At the rev-vdW-DF2 level, MoCl5 on the Ti-ended clean TiN(111) slab (coverage 1.08 per nm², intact) (remark: at best metastable, as a reacted form is lower in r2SCAN+rVV10) shows a shortest Mo_ads–Ti_surf bond distance of 2.54 Å.